Simulation summary

At the RPBE level, nitrogen diffusion along the CSL heterointerface of Mo(110) and Ti(0001) (15:14 lattice match, 0.4° rotation, strains of 1.4% and -0.6% in Ti) (remark: the same calculation in r2SCAN missed its lab check; an idealized interface; metastable, as the host can rebuild around the defect; a lower structure of the clean boundary exists) shows an energy of N in the substitutional position above its ground-state configuration there of 2.60 eV.
According to r2SCAN, N diffusion along the Σ9 (221)[1-10] symmetric tilt grain boundary in fcc Cu (remark: this method missed its lab check) has an energy of N in the substitutional position above its ground-state configuration there of 0.45 eV and a relative stability of the N interstitial (energy above the lowest-energy N state there) of 0.00 eV.